Computed values

Within r2SCAN meta-GGA, an O atom (bonded to 1 In, 1 Ga and 1 Zn at 1.83 to 2.15 Å) in amorphous InGaZnO$_4$ quenched at 3 K/ps (quenched structure 7, no defects) (remark: such values missed their lab check; a learned potential made the glass) is found to have a NQCC C_Q for ¹⁷O of 4.27 MHz and an asymmetry parameter η of the electric field gradient tensor of 0.50.